Computed values

Crystal, Symmetry, Case, Theory, Remark, Net spin on the atom (in its Voronoi cell) [electrons]
HfZrO₄, No. 7, "lanthanum-silicon pair (La_Zr–Si_Hf), polar orthorhombic phase, Hf and Zr in alternate (001) planes, charge 0, spin 1/2, about C1 symmetry, nucleus: La with 8 O at 2.31 to 2.72 Å, part of the defect, 4.41 Å from the atom with the most spin", r²SCAN on HSE06 geometries, "a lower, rearranged state exists", 0.000